| Compound | Symmetry | System | experiment | Method | Result |
|---|---|---|---|---|---|
| Al2LaGe2 | P-3m1, trigonal | compare: elements | - | BEEF-vdW | formation energy in BEEF-vdW -0.441 eV per atom; spread of the formation energy over BEEF-vdW's ensemble 0.134 eV per atom |
| B2 BeCo | - | compare: elements | - | BEEF-vdW | formation energy in BEEF-vdW -0.257 eV per atom; spread of the formation energy over BEEF-vdW's ensemble 0.041 eV per atom |
| Ti3N4 | C2/m | compare: mixture | - | BEEF-vdW | formation energy in BEEF-vdW -1.331 eV per atom; spread of the formation energy over BEEF-vdW's ensemble 0.227 eV per atom; spread of the energy above the mixture of its competing phases 74 meV per atom; share of the ensemble in which it lies below the mixture of its competing phases 12 % |
| Ru2MgSb | Fm-3m, cubic | compare: mixture | - | BEEF-vdW | formation energy in BEEF-vdW -0.186 eV per atom; spread of the formation energy over BEEF-vdW's ensemble 0.105 eV per atom; spread of the energy above the mixture of its competing phases 72 meV per atom; share of the ensemble in which it lies below the mixture of its competing phases 38 % |
| RbMn3AlO8 | R-3m | compare: structure | - | BEEF-vdW | formation energy in BEEF-vdW -2.029 eV per atom; spread of the formation energy over BEEF-vdW's ensemble 0.246 eV per atom; spread of the energy above the lower structure in its try's report 52 meV per atom; share of the ensemble in which it lies below the lower structure in its try's report 53 % |
| AlCuK2P2 | P42/m, tetragonal | compare: mixture | - | BEEF-vdW | formation energy in BEEF-vdW -0.497 eV per atom; spread of the formation energy over BEEF-vdW's ensemble 0.133 eV per atom; spread of the energy above the mixture of its competing phases 8 meV per atom; share of the ensemble in which it lies below the mixture of its competing phases 0.0 % |
| PtMgSi | Pnma, orthorhombic | compare: elements | - | BEEF-vdW | formation energy in BEEF-vdW -0.654 eV per atom; spread of the formation energy over BEEF-vdW's ensemble 0.123 eV per atom |
| B2H6 | P21/c | compare: mixture | - | BEEF-vdW | formation energy in BEEF-vdW -0.027 eV per atom; spread of the formation energy over BEEF-vdW's ensemble 0.097 eV per atom; spread of the energy above the mixture of its competing phases 21 meV per atom; share of the ensemble in which it lies below the mixture of its competing phases 58 % |
| Mn5Si3-type Zr5Si3 | P63/mcm, hexagonal | compare: mixture | formation enthalpy = -614.2 kJ/mol, or -0.7957 eV/atom (hexagonal) | BEEF-vdW | formation energy in BEEF-vdW -0.817 eV per atom; spread of the formation energy over BEEF-vdW's ensemble 0.135 eV per atom; spread of the energy above the mixture of its competing phases 19 meV per atom; share of the ensemble in which it lies below the mixture of its competing phases 5 % |
| hexagonal PdTe | - | compare: mixture | formation enthalpy = -39 kJ/mol (298 K) | BEEF-vdW | formation energy in BEEF-vdW -0.316 eV per atom; spread of the formation energy over BEEF-vdW's ensemble 0.093 eV per atom; spread of the energy above the mixture of its competing phases 31 meV per atom; share of the ensemble in which it lies below the mixture of its competing phases 37 % |
| BiCaLi | P-62m, hexagonal | compare: structure | - | BEEF-vdW | formation energy in BEEF-vdW -0.780 eV per atom; spread of the formation energy over BEEF-vdW's ensemble 0.178 eV per atom; spread of the energy above the lower structure in its try's report 10 meV per atom; share of the ensemble in which it lies below the lower structure in its try's report 32 % |
| Os4YLaP4 | P4/mmm, tetragonal | compare: mixture | - | BEEF-vdW | formation energy in BEEF-vdW -0.743 eV per atom; spread of the formation energy over BEEF-vdW's ensemble 0.105 eV per atom; spread of the energy above the mixture of its competing phases 84 meV per atom; share of the ensemble in which it lies below the mixture of its competing phases 25 % |
| BeB7 | Cm, monoclinic | compare: mixture | - | BEEF-vdW | formation energy in BEEF-vdW -0.081 eV per atom; spread of the formation energy over BEEF-vdW's ensemble 0.027 eV per atom; spread of the energy above the mixture of its competing phases 12 meV per atom; share of the ensemble in which it lies below the mixture of its competing phases 100 % |